First-principles data

Crystal  System  Method  Remark  Zn 2p core-level shift (CLS) from the mean Zn binding energy in the pristine film [eV]
non-crystalline InGaZnO4  Zn atom (neighbours O at 2.03, 2.04, 2.07 and 2.22 Å; H at 1.71 Å; nearest metal Zn at 3.08 Å; 1.71 Å from the defect) at interstitial H (charge -1; as H on metal; nearest metals Zn at 1.7 Å, In at 1.9 Å, Zn at 2.6 Å, Zn at 3.4 Å and Ga at 3.4 Å)  LAK ΔSCF on r2SCAN geometries  not checked against measurements; a learned potential made the glass; usually not the lowest form at this charge; without the cell's charged background, about 0.2 eV higher per unit of positive charge  0.01